(10-10) surface of AlN with one NH2 group bonded to each outermost aluminum and one hydrogen atom to each outermost nitrogen, band of the Al-N stretch of NH2 bonded to Al and Hf (one mode per cell) at the reacting site after the step N-H* + HfCl4 → N-HfCl3* + HCl, 0.9 nm² cell by rev-vdW-DF2 (remark: the product may have lower forms; less sure, as it couples to atoms that were held) => harmonic normal-mode frequency 614 cm-1